DFT results

Q: What does HISS give for Hf2PtS6 (P-3m1)?
A: The calculated band-gap energy is 1.83 eV.

Task: estimate the PBEsol result for GaAl2P2N (Imm2).
Answer: frequency of the lowest Γ-point optical mode (negative values denote imaginary frequencies) 106.0 cm-1

Q: What does LAK give for SrRu2P2 (I4/mmm)?
A: The average DOS within approximately ±0.2 eV of the Fermi level is 0.322 states/eV per atom.

Q: What does MS0 give for Sn3Te (P4/mmm)?
A: The ΔH_f is -0.07 eV atom⁻¹.